compound  case  method  remark  Ead (negative values indicate attraction to the surface) [eV]
MoO2Cl2 on the 2×1 Si(100) surface, each dimer half NH2- and half H-terminated, with the NH2 ends all on one side of the row  adsorbed as the whole molecule, 0.85 per square nanometre  HSE06-D3//r2SCAN+rVV10  not checked against measurements; at best metastable, as a reacted form is lower in r2SCAN+rVV10  -1.35
CO/monoclinic HfO2(-111) adsorption system, bare surface  adsorbed as the whole molecule, 0.76 per square nanometre  ωB97M-V//r2SCAN+rVV10  -  -0.54
ClF3 adsorbed on hydroxylated hexagonal La2O3(0001), with 10.0 OH per nm²  coverage 0.83 per nm², intact  RPBE-D3//r2SCAN+rVV10  not checked against measurements; one of several forms of this termination; the surface is metastable, as it has a lower form; at best metastable, as a reacted form is lower in r2SCAN+rVV10  -1.63
tricarbonyl(1,3-cyclohexadiene)ruthenium adsorbed on β-Si3N4(0001) with 6.0 F and 6.0 NH per nm²  adsorbed as the whole molecule, 0.67 per square nanometre  r2SCAN+rVV10  not checked against measurements  -0.67